## GaAs (F-43m) with C on 6.25% of the Ga sites (1.4×10²¹ cm⁻³), periodic array of neutral dopants, at the undoped r2SCAN lattice, no spin-orbit coupling
TASK on r2SCAN geometries results
remark: not checked against measurements; its carriers are neither clearly free nor bound; the conduction band edge is ill-defined
dopant-induced energy shift of the lowest level arising from conduction-band-edge splitting in the majority-spin channel: -1.018 eV
spectral weight carried by the lowest component of the split majority-spin conduction band edge: 51 %
doping-induced shift of the second-lowest majority-spin CBM sublevel: 0.703 eV
spectral weight of the second-lowest level into which the conduction band edge splits (majority spin): 43 %

## Na and In co-doped wurtzite ZnO (4.17% and 4.17% of cation sites, respectively), unstressed single-domain crystal, disorder represented by a single Zn44Na2In2O48 quasirandom cell
r2SCAN+rVV10 results
remark: not checked against measurements
stress-form piezoelectric constant (e33): 1.42 C/m2
stress-form piezoelectric constant (e31): -0.67 C/m2
stress-form piezoelectric constant (e15): -0.52 C/m2
e31,f piezoelectric coefficient of a substrate-clamped film: -1.48 C/m2

## unimolecular decomposition CFCl2I⁻ → I + CFCl2⁻ in vacuum
ωB97M-V//ωB97X-D3(BJ) results
remark: not checked against measurements
D(0 K): 1.32 eV

## F atom elimination from IrF3(NH2) upon gas-phase electron capture to leave the IrF2(NH2)⁻ anion
r2SCAN-D4//ωB97X-D3(BJ) results
remark: not checked against measurements
minimum energy thermochemically required for the reaction at 0 K: 2.21 eV

## clean Si(111)-2×2 with adatoms, band of the symmetric Ge-H stretch of GeH3 bonded to Si (one mode per cell) at the reacting site after the step GeH4(g) → GeH3* + H* (at an adatom and the nearest rest atom (bare Si and bare Si)), 1.5 nm² cell
r2SCAN+rVV10 results
remark: the product may have lower forms
average length of the stretching bonds: 1.528 Å
interatomic force constant along the bond axis, from the Cartesian Hessian: 15.8 eV/Å²

## hydroxylated α-Al2O3(0001) surface with 15.3 bridging OH groups per nm², Al atom (bonded to C and 2 Cl, and to O of the surface) of intact adsorbed AlMeCl2, adsorption density 0.73 nm⁻²
HSE06 ΔSCF on r2SCAN+rVV10 geometries results
remark: its lab check passed, but had no case like this; its calibration, in a metal, may not carry over
Al 2p3/2 core-level binding energy (CLBE, from the surface's pre-adsorption vacuum level, aligned to one measured peak): 78.62 eV

## 6R-calcium disilicide (space group No. 166)
DFT-PBEsol results
remark: not checked against measurements
total Fermi surface area, summed over both spins: 8.34 Å⁻²
average Fermi velocity: 6.63 ×10⁵ m/s
density of states at the Fermi level: 0.174 states/(eV atom)

## the reaction HCO* → CO* + H* on Ni-terminated δ-Ni2Si(100) (axes b < a < c)
harmonic transition-state theory on rev-vdW-DF2 results
remark: this method missed its lab check on barriers
log10 of the rate constant of the forward reaction in s⁻¹ at 200 °C: 5.6
log10 of the rate constant of the forward reaction in s⁻¹ at 300 °C: 7.1
log10 of the rate constant of the forward reaction in s⁻¹ at 400 °C: 8.1
log10(k_rev/s⁻¹) at 300 °C, per site at unit coverages: -1.7

## SiBrI3 adsorbed on Si-terminated C54-TiSi2(111)
r2SCAN+rVV10//rev-vdW-DF2 results
remark: the same calculation in rev-vdW-DF2 missed its lab check
adsorption energy (negative values indicate binding): -0.70 eV
formation energy ΔEf with respect to gaseous HBr, SiH4, HI and H2: -3.54 eV

## Si-H oxidation in Si(GeH3)2(OH)-H (SiGe model cluster) by CH3COOOH(aq), explicit solvation by 3 extra waters, 1 molar etchant, oxidation in more than one elementary step
ωB97M-V/SMD//B3LYP-D4 results
remark: this method missed its lab check
relative electronic energy of the pre-reactive complex (separated reactants set to zero): -39.7 kJ mol⁻¹
electronic energy of TS1 (Si–O bond formation and 2 H transfers) relative to the separated reactants: 12.2 kJ mol⁻¹
electronic energy of INT1 (adduct) relative to the isolated reactants: 8.3 kJ mol⁻¹
electronic energy of TS2 (2 H transfers) relative to the separated reactants: 11.0 kJ mol⁻¹
electronic energy of the second intermediate (adduct) relative to the isolated reactants: -24.1 kJ mol⁻¹
electronic energy of the third transition state relative to the separated reactants (H-O forms, Si-H breaks, O-O breaks and 3 H transfers): 48.0 kJ/mol

## the gas-phase dissociative ionization e⁻ + SiH(NH2)2 → SiH(NH2)⁺ + NH2 + 2 e⁻
CCSD(T)//ωB97X-D3(BJ) results
remark: not checked against measurements
minimum energy thermochemically required for the reaction at 0 K: 11.22 eV

## gaseous SiCl3(NiPr2)⁻, doublet, anion of: trichloro(diisopropylamino)silane
ωB97X-D3(BJ) results
largest Cl–Si–N bond angle: 104 degrees

## amorphous In-Ga-O with In:Ga = 1:1, In atom (with a share of the trapped electrons; neighbours O at 2.15 and 2.26 Å; nearest metal Ga at 2.87 Å; 3.63 Å from the defect) at an O vacancy holding one H (charge -1; as H on metal; the missing O was bonded to 3 In; nearest metals In at 1.6 Å, In at 2.1 Å, Ga at 3.1 Å, In at 3.5 Å and In at 3.6 Å)
LAK on r2SCAN geometries results
remark: such values missed their lab check, which had only other elements; a learned potential made the glass; it may ionize in a larger cell; metals trap two of the electrons, and in HSE06 such forms are almost never as stable as charge +1
indium-115 quadrupolar coupling C_Q: -392 MHz
electric-field-gradient (EFG) asymmetry η: 0.65

## BMe3 adsorbed on hydroxylated monoclinic HfO2(-111), with 2.3 terminal OH and 2.3 bridging OH per nm², non-dissociative adsorption, θ = 0.76 nm⁻²
ωB97M-V//r2SCAN+rVV10 results
remark: not checked against measurements
E_ads (negative for stable adsorption): -1.00 eV

## a single Cu adatom on one layer of pseudomorphic Ni on Co(0001)
RPBE results
remark: the same calculation in r2SCAN+rVV10 missed its lab check on metal adatoms; the added element's arrangement is assumed
E_ads (vs. isolated atom, negative = bound): -2.480 eV

## amorphous SiO2 surface with 1.4 free OH/nm², etch step (*O)3Si(OH) + HCl(g) → (*O)2SiCl(OH) + *OH (HCl breaking the Si-O back bond), reacting Si initially has O nearest neighbors at 1.62, 1.64, 1.64 and 1.66 Å and loses its bond to the one at 1.66 Å, 1.45 nm² cell
r2SCAN+rVV10 results
remark: one patch of a glass that a learned potential made; one site of one small amorphous model; other bonds change too; the surface is metastable, as it has a lower form
change Δp in the outward component of the cell's electric dipole moment from the starting surface to the activated complex: -0.23 e Å
Δμ⊥ per cell (initial surface → adsorbed products, outward positive): -0.05 e Å

## tungsten (space group No. 229), freestanding [111]-oriented nanowire, 0.86 nm in diameter,, 10 atoms per unit cell, T = 300 K, transport along the wire axis
DFT-r2SCAN results
remark: not checked against measurements
ballistic conductance: 10.6 G₀
ballistic Landauer conductance per cross-sectional area G/A: 1.41 ×10¹⁵ S/m²
Sharvin conductance per unit area relative to the bulk value: 1.69
σ/σ_bulk in the constant relaxation time approximation with τ = τ_bulk: 0.897

## amorphous Si3N4 with surface densities of 4.3 NH2 and 4.3 NH per nm², reaction NH2* + PhCOOH → C7H5O2* + NH3 (PhCOOH = benzoic acid), simulation cell cross-section 1.16 nm²
optB88-vdW//r2SCAN+rVV10 results
remark: r2SCAN+rVV10 missed its lab check on barriers; its edge-sharing tetrahedra may be unusually reactive; one patch of a glass that a learned potential made; the slab has a lower form
Ea from the adsorbed state: 0.86 eV
transition-state energy relative to the separated reactants: -0.41 eV

## the reaction CH2C(C)O* + O* → CHC(C)O* + OH* on Mo(321)
r2SCAN+rVV10//rev-vdW-DF2 results
remark: the same calculation in rev-vdW-DF2 missed its lab check
energy barrier measured from the isolated adsorbed reactants: 1.33 eV

## low-density amorphous InGaZnO4 (5.24 g/cm³), O atom (neighbours Zn at 1.90 Å (which has 4 O), In at 2.02 Å (4 O), In at 2.18 Å (6 O); 2.43 Å from the defect) at interstitial H (charge 0; as H on metal; nearest metals Zn at 1.8 Å, In at 2.4 Å, Zn at 2.6 Å, In at 2.7 Å and Zn at 2.8 Å)
LAK on r2SCAN geometries results
remark: a learned potential made the glass; the structure isn't a minimum in HSE06; this form is never the stable one in HSE06
site-projected s spin magnetisation (PAW sphere): 0.004 electrons
p-orbital spin population in the atom's PAW sphere: 0.160 electrons

## bare NiAl(110), F atom (bonded to Mo, and to Al of the surface; F-Mo 2.08 Å, F-surface Al 1.82 Å; one of 2 alike) of intact adsorbed MoF6, coverage 1.08 per nm²
r2SCAN on r2SCAN+rVV10 geometries results
remark: partly dissociated, with a bond stretched by over 18%
Bader effective charge of fluorine in the ground state: -0.80 e
q_Bader(F) with the core hole (hole charge included): -0.09 e
change in adsorbate Bader electron population from the ground state to the core-hole state (overestimates electron transfer): 0.57

## V_O with added N near the a-Al2O3/a-InGaZn4O7 interface, at a depth of 6.4 Å in amorphous InGaZn4O7 from interface 1
DFT-HSE06 results
remark: one site in one model; a lower structure may be missing; includes a wider rearrangement of the stack; not checked against measurements
reaction energy for defect passivation using N2 molecules as source or sink of atoms, Fermi level at the middle of the amorphous InGaZn4O7 band gap (exothermic negative): 2.29 eV
passivation reaction energy at the midgap Fermi level of amorphous InGaZn4O7, NH3 consumed and 3/2 H2 formed (negative if exothermic): 3.40 eV

## pre-reactive complex in the gas-phase reaction of MoOCl4 with Si(OH)2(OSiH3)2 to form MoO(OSi(OH)(OSiH3)2)Cl3 and HCl, singlet; second reactant: a molecular model of a geminal silanol; surface modeled: silica
PW6B95-D3(BJ)//ωB97X-D3(BJ) results
remark: not checked against measurements
H(298 K) − ΣH(free reactants, 298 K): -74.2 kJ mol⁻¹

## Si-N bond breaking by acid hydrolysis (H3O⁺, aqueous) in the Si(CH2SiH3)(OH)2-NHSiH3 cluster model of SiCN, microsolvated by 3 extra waters, 1 mol/L etchant, associative route
ωB97M-V/C-PCM//B3LYP-D4 results
remark: this method missed its lab check
relative Gibbs energy of the pre-reactive complex (25 °C, separated reactants as zero): 14.7 kJ mol⁻¹
Gibbs free energy of the first transition state (Si-O bond formation) relative to the separated reactants at 25 °C: 34.9 kJ mol⁻¹
Gibbs free energy of the intermediate (adduct) relative to the separated reactants at 25 °C: 24.4 kJ mol⁻¹
free-energy change from the separated reactants to the second transition state (Si–N bond scission accompanied by hydrogen transfer) at 25 °C: 44.0 kJ mol⁻¹
Gibbs free energy of the product complex relative to the separated reactants at 25 °C: -36.0 kJ mol⁻¹